Simulation summary

compound, space group, case, functional, remark, "equilibrium activation energy for diffusion by the vacancy mechanism, relative to its most stable site [eV]"
aluminium, "Fm3̄m, #225", Cd dissolved, RPBE on r2SCAN geometries, the same calculation in r2SCAN missed its lab check on differences between solutes, 1.02
Zr, P63/mmc, dissolved Na, PBEsol on r2SCAN geometries, the same calculation in r2SCAN missed its lab check on differences between solutes, 2.61